First-principles data

At the rev-vdW-DF2 level, (CH3)3CNH2 adsorbed on Ru(0001) precovered with 5.9 Cl per nm² (1.02 nm² cell) (remark: this method missed its lab check on clean surfaces) shows an E_ads (negative if bound) of -1.29 eV and an E_ads − E_ads(clean surface), positive if weaker of 0.15 eV.